DFT results

Bi2Sb2SeS3Te2, nanosheet | hybrid DFT (HSE06) | calculated band gap: 1.42 eV